Calculated properties

[r²SCAN+rVV10] NaBaVO4 (sodium barium orthovanadate) (No. 9): density = 4.03 g/cm³, cohesive energy of the solid = 5.65 eV per atom
[DFT-r2SCAN] RhNbO4 (No. 74): density = 6.58 g/cm³, decomposition energy ΔE_d (compound minus competing phases) = 19 meV atom⁻¹, cohesive energy of the solid = 5.92 eV per atom
[DFT-r2SCAN] K2Fe2GeAs4 (P42/mcm): density = 4.18 g/cm³, cohesive energy of the solid = 3.18 eV per atom
[r²SCAN+rVV10] Rh2I5Cl (No. 9): density = 5.86 g/cm³, decomposition energy ΔE_d (compound minus competing phases) = 13 meV atom⁻¹, cohesive energy of the solid = 2.97 eV per atom
[DFT-r2SCAN] Sc2Zr2O7 (No. 8): density = 4.97 g/cm³, decomposition energy ΔE_d (compound minus competing phases) = 50 meV atom⁻¹, cohesive energy of the solid = 7.32 eV per atom
[r²SCAN+rVV10] CaPd3P (No. 41): density = 7.37 g/cm³, decomposition energy ΔE_d (compound minus competing phases) = -5 meV atom⁻¹, cohesive energy of the solid = 4.65 eV per atom, N(E_F) = 0.29 per eV per atom
[DFT-r2SCAN] LaFe2Si2 (No. 139): density = 5.94 g/cm³, cohesive energy of the solid = 5.00 eV per atom, N(E_F) = 0.533 per eV per atom
[DFT-r2SCAN] CsCrWN4 (No. 166): density = 4.87 g/cm³, decomposition energy ΔE_d (compound minus competing phases) = 152 meV atom⁻¹, cohesive energy of the solid = 4.95 eV per atom, N(E_F) = 0.20 per eV per atom
[DFT-PBE] Ru5IrSi4 (No. 99), no spin: density = 10.34 g/cm³, cohesive energy of the solid = 6.39 eV per atom, N(E_F) = 0.63 per eV per atom
[r²SCAN+rVV10] NaCaP (Pnma): density = 2.31 g/cm³, cohesive energy of the solid = 3.28 eV per atom
[DFT-r2SCAN] W2Si (I4/mcm): density = 15.20 g/cm³, decomposition energy ΔE_d (compound minus competing phases) = 21 meV atom⁻¹, cohesive energy of the solid = 7.00 eV per atom, N(E_F) = 0.54 per eV per atom
[DFT-r2SCAN] rock-salt scandium monosulphide (No. 225): density = 3.62 g/cm³, cohesive energy of the solid = 5.60 eV per atom, N(E_F) = 0.512 per eV per atom; vs expt.: density = 3.66 g/cm³ (NaCl type, 298 K)
[DFT-r2SCAN] YCu3O6 (No. 12): density = 4.85 g/cm³, decomposition energy ΔE_d (compound minus competing phases) = 142 meV atom⁻¹, cohesive energy of the solid = 4.64 eV per atom
[DFT-PBE] PtO2 (platinum(IV) oxide) (No. 164): density = 8.53 g/cm³, decomposition energy ΔE_d (compound minus competing phases) = -125 meV atom⁻¹, cohesive energy of the solid = 4.41 eV per atom; vs expt.: PtO2 (phase not stated): density = 10200 kg/m³ (298 K)
[DFT-r2SCAN] MgVH4 (No. 123): density = 3.02 g/cm³, cohesive energy of the solid = 2.84 eV per atom, N(E_F) = 0.14 per eV per atom
[r²SCAN+rVV10] double perovskite Cs2InSbCl6: density = 3.51 g/cm³, decomposition energy ΔE_d (compound minus competing phases) = 147 meV atom⁻¹, cohesive energy of the solid = 3.10 eV per atom
[DFT-r2SCAN] RbCuF4 (No. 140): density = 3.64 g/cm³, cohesive energy of the solid = 3.50 eV per atom
[DFT-r2SCAN] Rb2PdF4 (P4/mmm): density = 4.02 g/cm³, decomposition energy ΔE_d (compound minus competing phases) = -19 meV atom⁻¹, cohesive energy of the solid = 3.68 eV per atom
[DFT-PBE] FeSnTe2 (No. 2): density = 5.60 g/cm³, decomposition energy ΔE_d (compound minus competing phases) = 73 meV atom⁻¹, cohesive energy of the solid = 3.36 eV per atom
[DFT-r2SCAN] Ta4BeB7 (C2): density = 12.07 g/cm³, decomposition energy ΔE_d (compound minus competing phases) = 31 meV atom⁻¹, cohesive energy of the solid = 7.29 eV per atom, N(E_F) = 0.22 per eV per atom
[r²SCAN+rVV10] LuBi2O4Cl (P4/mmm): density = 8.92 g/cm³, decomposition energy ΔE_d (compound minus competing phases) = -66 meV atom⁻¹, cohesive energy of the solid = 5.08 eV per atom
[DFT-r2SCAN] CsRbNa4O3 (No. 107): density = 3.76 g/cm³, decomposition energy ΔE_d (compound minus competing phases) = 15 meV atom⁻¹, cohesive energy of the solid = 2.84 eV per atom
[DFT-r2SCAN] Pd15Tl3Bi2 (P4/mmm): density = 12.99 g/cm³, decomposition energy ΔE_d (compound minus competing phases) = 8 meV atom⁻¹, cohesive energy of the solid = 3.87 eV per atom, N(E_F) = 0.44 per eV per atom
[DFT-r2SCAN] Sr2CuPtO5 (No. 65): density = 7.26 g/cm³, decomposition energy ΔE_d (compound minus competing phases) = 97 meV atom⁻¹, cohesive energy of the solid = 4.79 eV per atom, N(E_F) = 0.28 per eV per atom
[DFT-r2SCAN] BaAl2GeSi (No. 107): density = 4.13 g/cm³, decomposition energy ΔE_d (compound minus competing phases) = 11 meV atom⁻¹, cohesive energy of the solid = 3.97 eV per atom, N(E_F) = 0.20 per eV per atom
[r²SCAN+rVV10] YPaSe4 (No. 10): density = 5.84 g/cm³, decomposition energy ΔE_d (compound minus competing phases) = 19 meV atom⁻¹, cohesive energy of the solid = 5.44 eV per atom
[r²SCAN+U] BaMn2AcO6 (No. 225): density = 7.72 g/cm³, decomposition energy ΔE_d (compound minus competing phases) = 16 meV atom⁻¹, N(E_F) = 0.09 per eV per atom
[DFT-PBE] LiTi4Sn3 (No. 188): density = 6.10 g/cm³, decomposition energy ΔE_d (compound minus competing phases) = 59 meV atom⁻¹, cohesive energy of the solid = 4.34 eV per atom, N(E_F) = 1.05 per eV per atom
[DFT-r2SCAN] Sm7Hg6Si2 (Cmmm): density = 9.99 g/cm³, decomposition energy ΔE_d (compound minus competing phases) = 28 meV atom⁻¹, N(E_F) = 0.86 per eV per atom
[DFT-r2SCAN] Ti6PbBi3 (No. 160): density = 8.74 g/cm³, cohesive energy of the solid = 3.96 eV per atom, N(E_F) = 0.68 per eV per atom
[DFT-HSE06] Ba2PrTaO6 (C2/m): density = 7.20 g/cm³, decomposition energy ΔE_d (compound minus competing phases) = -18 meV atom⁻¹
[DFT-r2SCAN] LaZnSi (P-6m2): density = 5.69 g/cm³, decomposition energy ΔE_d (compound minus competing phases) = -35 meV atom⁻¹, cohesive energy of the solid = 4.07 eV per atom, N(E_F) = 0.60 per eV per atom